Within RPBE, SnGeSi2O8 (No. 47) is found to have a calculated E_g of 1.20 eV.

Within DFT (PBE), BiScO3 (No. 161) is found to have a calculated E_g of 3.13 eV.

In the lab, GaInO3 (C2/m) shows a band gap of 3.3 eV (β-Ga2O3 type, approximate). beta-GaInO3 was studied in HSE06@PBE, where its calculated E_g equals 2.74 eV.

Within PBE0, Ti2ZrBa3O9 (No. 123) is found to have a calculated E_g of 3.89 eV.

In experiments on CdLa2S4 (Th3P4 type, I-43d) at ambient pressure, the band gap is 2.6 eV. Within DFT (PBE), CdLa2S4 (No. 227) (1.5 GPa) is found to have a calculated E_g of 0.90 eV.

ordered AlP0.5As0.5 (No. 160) was studied in PBE0, where its calculated E_g equals 2.74 eV.

WZn4O7 (No. 216) ((111) biaxial strain, ε = -2%) was studied in HSE06@PBE, where its calculated E_g equals 4.67 eV.

Within LDA (VWN), SnPtS2Se2 (Pm) (at 4 GPa) is found to have a calculated E_g of 0.00 eV.